We ran PBEsol + a Boltzmann size-effect model on D019 Ir₃Mo (orientation-averaged, single crystal, diffuse surface scattering (p = 0)) (remark: not checked against measurements; its bulk resistivity comes from a calculation that missed its lab check) and found that its square-wire resistivity at 295 K and 5 nm linewidth is 32.2 μΩ·cm, its square-wire resistivity at 295 K and 10 nm linewidth is 22.7 μΩ·cm, its square-wire resistivity at 295 K and 20 nm linewidth is 17.9 μΩ·cm and its square-wire resistivity at 295 K and 50 nm linewidth is 15.1 μΩ·cm.